First-principles data

crystal, case, method, remark, result
"SiH4 adsorbed on bare WC(0001), ending in W", "coverage 1.14 per nm², intact", vdW-DF2, "at best metastable, as a reacted form is lower in r2SCAN+rVV10", shortest bond from adsorbate Si to surface W 2.60 Å
Si(CH3)3 adsorbed on W(110), -, rev-vdW-DF2, -, shortest Si–W bond length between adsorbate and surface 2.62 Å; shortest C–W bond length between adsorbate and surface 2.65 Å; shortest H–W bond length between adsorbate and surface 2.14 Å; longest C–Si bond in the adsorbed species 1.92 Å
SiFI2 adsorbed on Si-terminated tetragonal WSi2(112), -, rev-vdW-DF2, "the surface itself rearranges; some starts fell apart, so it may be short-lived", shortest Si–W bond length between adsorbate and surface 2.45 Å; shortest Si_ads–Si_surf distance 2.79 Å; shortest I–Si bond length between adsorbate and surface 2.72 Å; fluorine–silicon bond length in the adsorbate 1.62 Å; longest Si–I bond in the adsorbed species 2.73 Å
"SiH4 adsorbed on the bare W2N(001) surface (tetragonal, β-Mo2N structure)", "coverage 0.68 per nm², reacted: split into SiH (on W) and 3 × H (on W), 3 Si-H bonds opened", r²SCAN+rVV10, "the surface is metastable, as it has a lower form", shortest bond from adsorbate Si to surface W 2.50 Å; shortest bond from adsorbate H to surface W 1.75 Å